Task: estimate the hybrid DFT (HSE06) result for Be3GeSiON4 (space group Imm2).
Answer: theoretical Eg^dir 5.16 eV, theoretical E_gap with SO coupling 5.00 eV, mass density 3.99 g cm⁻³ and energy above the convex hull of competing phases 37 meV atom⁻¹

Q: What does DFT (r2SCAN) give for Ag₃Ge₅As₂P₄ (space group I4̄2m)?
A: The mass density is 5.54 g cm⁻³, the energy above the convex hull of competing phases is 10 meV atom⁻¹ and the cohesive energy is 3.42 eV atom⁻¹.

Q: What does strained cells' levels (r2SCAN, without spin-orbit coupling) give for Ge₂Te₃ (space group R3̄) (temperature: 600, bands: hse06, carriers: electrons, doping: 19)?
A: The electron deformation potential is 1.2 eV.

Task: estimate the DFT (r2SCAN) result for HfTaCoNiSi2 (space group R3m).
Answer: mass density 9.71 g cm⁻³, energy above the convex hull of competing phases 78 meV atom⁻¹ and cohesive energy 6.22 eV atom⁻¹

Task: estimate the DFT (r2SCAN) result for a (131) slab of Pd₅Si₃ (space group Amm2).
Answer: surface formation energy 1.40 J/m^2

Task: estimate the DFT (r2SCAN) result for W₂Re₂C (space group P3̄m1).
Answer: mass density 18.55 g cm⁻³, energy above the convex hull of competing phases 203 meV atom⁻¹, cohesive energy 7.60 eV atom⁻¹ and Fermi-level density of states 0.49 per eV per atom

Task: estimate the Boltzmann equation in PET-MAD, on a structure that the potential relaxed and DFT didn't result for Be₄Sn₂O₇ (space group P6₃mc) (temperature: 300).
Answer: mean LTC at 300 K (phonon Boltzmann equation, machine-learned force field) 7.08 W m⁻¹ K⁻¹, κph at 300 K along the most thermally conductive direction, from the BTE using a machine learning potential (MLP) 7.10 W m⁻¹ K⁻¹, lattice thermal conductivity along the least conductive direction at 300 K (BTE, machine-learned potential) 7.07 W m⁻¹ K⁻¹, ratio of maximum to minimum directional lattice thermal conductivity at 300 K from the Boltzmann transport equation with a machine learning interatomic potential 1.00, isotropic average of κl at 300 K in the absence of isotopic disorder (MLFF-based Boltzmann transport calculation) 7.27 W m⁻¹ K⁻¹ and phonon ⟨Γ/ω⟩ at 300 K (MLIP, BTE) 1.46 %

Task: estimate the DFT (r2SCAN) result for SbN (space group P6₃mc).
Answer: mass density 5.17 g cm⁻³, energy above the convex hull of competing phases 679 meV atom⁻¹ and cohesive energy 3.00 eV atom⁻¹